Calculated properties

Ta₄Rh₄Ga₂BiSb (I4̄) / PBEsol / elastic stiffness coefficient c13: 141.9 GPa / elastic stiffness coefficient c33: 256.0 GPa / elastic stiffness coefficient c44: 78.28 GPa / ν (Hill average): 0.329 / speed of sound (longitudinal, polycrystalline): 4.772 km s⁻¹ / aggregate shear-wave velocity VS: 2.407 km s⁻¹
RhAl₃ (Cmcm) / r2SCAN / density: 5.158 g/cm^3 / mean NN distance: 2.555 Å / unit-cell parameter a: 2.987 Å / lattice parameter b: 9.497 Å / length of lattice vector c: 8.345 Å / minimum pair distance r_min around Rh sites: 2.548 Å
Ga₃Al₂P₃Sb₂ (R3m) / r2SCAN / density: 4.205 g/cm^3 / mean NN distance: 2.422 Å / unit-cell parameter a: 4.056 Å / length of lattice vector c: 49.85 Å / Sb-site bond length averaged over the 4 nearest neighbours: 2.584 Å
Sn₂Ge₂SSe₃ (R3m), -0.75% [112̄0] uniaxial strain / r2SCAN / atomic volume: 25.3 Å3/atom
thortveitite (Sc₂Si₂O₇) (C2/m) / B1WC / calculated bandgap energy: 6.12 eV
HfZrSe₃Te (P3m1), -0.75% [11̄00] uniaxial strain / PBEsol / N(E) within ~0.2 eV of EF: 0.197 states/eV per atom
LiRuF₆ (P312), +3% equibiaxial strain in (112̄0), other strain components zero / r2SCAN+D3(BJ) / net spin moment: 0.38 μB/atom
TiSi₄TaC₆ (P3m1) / PET-OMAD-S (machine-learned potential) (remark: without LO-TO splitting) / ω_max(Γ): 844 1/cm
Ti₂Al (P6₃/mmc) / r2SCAN+SOC / N(E) within ~0.2 eV of EF: 1.026 states/eV per atom
anti-ThCr2Si2-type Er₂BiO₂ / SevenNet-0 (machine-learned potential) / atomic volume: 20.0 Å3/atom
Al₄Si₃GeP₄ (Cm) / r2SCAN / electron effective mass m*: 0.31 m0
Mg₄SSe₂Te (R3m) / PET-OMat-S (machine-learned potential) / elastic stiffness coefficient c44: 11.83 GPa / ν (Hill average): 0.349 / speed of sound (longitudinal, polycrystalline): 4.468 km s⁻¹ / aggregate shear-wave velocity VS: 2.153 km s⁻¹ / Debye temperature ΘD from the average sound velocity: 238.3 K
K2LaYO4 (P2/m), +3.38% shear strain between [010] and [001] / DD-RSH-CAM (remark: doubtful: differences from other cells or methods may come from unequal k-meshes, smearings or other settings) / calculated bandgap energy: 6.84 eV
ZrPtZn₂ (Cmcm) / SOGGA / calculated bandgap energy: 0.00 eV
Al₄BP₅ (I4̄m2) / CAM-B3LYP / calculated bandgap energy: 4.63 eV
Cs₂ZnO₂ (Ibam) / SevenNet-0 (machine-learned potential) / lowest Γ-point phonon frequency excluding acoustic modes (imaginary reported as negative): 43.04 1/cm